DFT results

[PBEsol on r²SCAN+rVV10 geometries] a free-standing (001) film of 6 cation layers cut from polar orthorhombic (Pca21) ZrO2, polar axis c, 1×2 cell, with 2 × (OH⁻ added on the positive face and H⁺ added on the negative face), doped with 2 Sc for Zr and 1 O vacancy per 53 Å² cell, dopants in the outermost cation layer at the polarization's negative face (remark: not checked against measurements): solution energy (taking up bixbyite Sc2O3 and giving off monoclinic ZrO2) = -0.192 eV per Sc
[LDA on r²SCAN+rVV10 geometries] a free-standing (110) film of 6 cation layers cut from rutile (P42/mnm) GeO2, 2×1 cell, bare, doped with 2 Sc for Ge and 1 O vacancy per 36 Å² cell, dopants in the outermost cation layer (remark: not checked against measurements): solution energy (taking up bixbyite Sc2O3 and giving off rutile GeO2) = 0.287 eV per Sc, change on doping in the vacuum-level step (face near the dopants minus far face) = -0.87 eV
[LDA on r²SCAN+rVV10 geometries] a free-standing (0001) film of 7 cation layers cut from α (corundum, R-3c) Al2O3, indexed on a 4.8 × 4.8 × 13.0 Å cell, 2×2 cell, bare, doped with 1 Sc for Al per 78 Å² cell, dopants in the middle layers (remark: not checked against measurements): solution energy (taking up bixbyite Sc2O3 and giving off corundum) = 0.872 eV per Sc, magnitude of the change on doping in the vacuum-level step = 0.15 eV